Task: estimate the detailed balance with unit sticking on r2SCAN+rVV10//rev-vdW-DF2 result for SiH3OCH(CH2N(CH3)2)(CH3)/Si-terminated NiSi2(111) (remark: the same calculation in rev-vdW-DF2 missed its lab check on binding energies; some starts fell apart, so it may be short-lived).
Answer: log10(k_des/s⁻¹) at 200 °C 8.4, log10(k_des/s⁻¹) at 300 °C 10.0 and log10(k_des/s⁻¹) at 400 °C 11.1

Task: estimate the detailed balance with unit sticking on rev-vdW-DF2 result for MoCl3 on Mo(110) (remark: this method missed its lab check on binding energies; some starts fell apart, so it may be short-lived).
Answer: log10(k_des/s⁻¹) at 200 °C -33.3, log10(k_des/s⁻¹) at 300 °C -24.3 and log10(k_des/s⁻¹) at 400 °C -18.1

Q: What does detailed balance with unit sticking on RPBE//rev-vdW-DF2 give for adsorbed AlClF2 on Al/Ni-terminated NiAl(110) (remark: the same calculation in rev-vdW-DF2 missed its lab check on binding energies)?
A: The log10(k_des/s⁻¹) at 200 °C is 5.7, the log10(k_des/s⁻¹) at 300 °C is 7.6 and the log10(k_des/s⁻¹) at 400 °C is 9.0.

Q: What does detailed balance with unit sticking on optB88-vdW//rev-vdW-DF2 give for CH3C(CH3)C(CH3)CH3 on Ru(10-15) (remark: the same calculation in rev-vdW-DF2 missed its lab check on binding energies)?
A: The log10(k_des/s⁻¹) at 200 °C is -2.2, the log10(k_des/s⁻¹) at 300 °C is 1.4 and the log10(k_des/s⁻¹) at 400 °C is 3.9.